Computed values

HfZrCu2 (P4/mmm) was studied in r²SCAN, where its absorptive part of the interband relative permittivity at 3 eV equals 9.5 and its absorptive part of the interband relative permittivity at 5 eV equals 8.9.
Zr4InC2Bi (P-6m2) was studied in r²SCAN, where its 11 component of the elastic stiffness tensor in Voigt notation equals 235 GPa, its 12 component of the elastic stiffness tensor in Voigt notation equals 81.1 GPa, its 13 component of the elastic stiffness tensor in Voigt notation equals 70.5 GPa, its 33 component of the elastic stiffness tensor in Voigt notation equals 225 GPa and its 44 component of the elastic stiffness tensor in Voigt notation equals 78.0 GPa.